DFT results

HSE06 predicts that the (110) surface of Sc4PS4 (I4/m) (17.3 Å film) has a calculated band gap of 0.00 eV. HSE06 predicts that Ni6AuZn5 (P2/m) has a calculated band gap of 0.00 eV. HSE06 gives CaAl2O4 (monocalcium aluminate) (P21/m) a calculated band gap of 6.90 eV. PBEsol gives ordered Hg0.5Zn0.5Se (110) (I-42d) (film 6.3 angstroms in thickness) a calculated band gap of 1.24 eV.